Calculated properties

According to PBEsol, Si: silicon with 2 Sb added and 1 Si removed, in charge state +1, structure 4713d8 has an energy relative to the starting structure of 0.28 eV.